compound, space group, case, theory, remark, result
CrFCl2, Immm, +1% biaxial strain in the (001) plane, DFT-HSE06, -, calculated band gap 3.3 eV
rhombohedral Ag3AlCu3, R3m, -, EAM (force field), -, bulk modulus 113 GPa
orthorhombic AlGaS2Te, Pmm2, sheared by +4.5% between the [100] and [001] axes, DFT-r2SCAN, doubtful, mean electron effective mass 0.54 electron masses
tetragonal Mo2RuTi2, I4/mmm, uniaxially strained by -1.2% along [100], DFT-r2SCAN, -, calculated band gap 0.0 eV
alpha-SeSn, -, sheared by +2.25% between the [010] and [001] axes, r2SCAN+rVV10, -, mean electron effective mass 0.22 electron masses
tetragonal GaGeLiO4, I-4, -, RPA@r2SCAN, doubtful: it includes the strain energy of another functional's geometry, formation energy -2.1 eV per atom
trigonal AgAl6NiPt2, P3m1, -, DFT-r2SCAN, -, formation energy -0.7 eV per atom
tetragonal CrSi2, P4/mmm, -, DFT-PBEsol, not the ground state; doubtful, density of states within about 0.2 eV of the Fermi level 0.517 states/eV per atom; mean Fermi velocity 3.527 10⁵ m/s